Computed values

With r2SCAN ΔSCF, we obtain for a Ga atom (neighbours O at 1.81, 1.82, 1.85 and 1.91 Å; nearest metal Ga at 3.10 Å) in amorphous InGaZnO₄ with a low mass density of 4.75 g cm⁻³ (quenched sample no. 6, free of defects) (remark: not checked against measurements; a learned potential made the glass) a Ga 2p core-level binding energy shift relative to the Ga average in the defect-free film of -0.45 eV.